compound, symmetry, theory, remark, formation energy from the elements [eV per atom], experiment
tetragonal SnNi8, I4/mmm, r2SCAN, -, -0.01, -
hexagonal GaCuMn, P6_3/mmc, mBEEF, doubtful: it includes the strain energy of another functional's geometry, -0.21, -
cubic Sc3MgN, Pm-3m, r2SCAN, -, -0.92, -
tetragonal CuPtZr4, I422, PBEsol, -, -0.47, -
Co2NbSi2, I4/mmm, LDA, -, -0.65, -
cubic AlY3N, Pm-3m, vdW-DF-cx, -, -1.14, -
rhombohedral Mg4S5O3, R3, MACE-MPA-0+D3(BJ) (machine-learned potential), -, -1.42, -
Ti6TaSiC4, P-6m2, PBEsol, -, -0.78, -
trigonal KGeSb, P3m1, PBEsol, -, -0.25, -
tetragonal AgCuMg4, P4/mmm, MACE-MPA-0 (machine-learned potential), -, -0.11, -
Ta4W2Ru3, P-3m1, MS0, -, -0.16, -
rhombohedral LaNa2KI6, R3, r2SCAN+D3(BJ), -, -1.84, -
rhombohedral W5Mo2, R-3m, PET-OMAD-S (machine-learned potential), -, 0.00, -
monoclinic MgSb2F8, C2/m, LDA, doubtful: it relaxed to a cell whose proportions differ from the given one's by over 8%, -2.70, -
trigonal Al2Ga4AsSb5, P3m1, r2SCAN+rVV10+SOC, -, -0.23, -
Ti2CoIr3, R-3m, LDA, doubtful: it includes the strain energy of another functional's geometry, -0.44, -
cubic PtIrScMg, F-43m, HSE06, -, -1.03, -
tetragonal NbCs2RbO4, I-42m, SevenNet-0 (machine-learned potential), -, -2.14, -
PtZnGe4N4, P42/mcm, r2SCAN, -, 0.92, -
tetragonal Mg2SiSe4, I-42m, vdW-DF, -, -0.97, -
tetragonal InZn3Zr4, P4/mmm, HSE06, -, -0.28, -
MgZnGe2As4, I-4, PBEsol, -, -0.17, -
Cs2RbInF4, P2/m, r2SCAN, -, -2.54, -
trigonal RhKS2, P-3m1, MACE-MPA-0 (machine-learned potential), -, -0.73, -
trigonal HfAg2Br6, P-31m, vdW-DF2, -, -1.22, -
wurtzite AlN, P63mc, N12, -, -1.27, formation enthalpy = -1.66 eV/atom (298 K)
orthorhombic TiHf3CN3, Pmmm, LDA, -, -2.10, -
Nb6CN5, R32, HSE06, -, -1.13, -
tetragonal Cu2Mo3, I4/mmm, r2SCAN+SOC, -, 0.26, -
monoclinic NbNO, C2/m, PBEsol, -, -1.79, -
orthorhombic RbH2I, Pmmn, r2SCAN+D3(BJ), doubtful: it includes the strain energy of another functional's geometry, -0.94, -
Ta3NbAs4, C2, HSE06, -, -0.77, -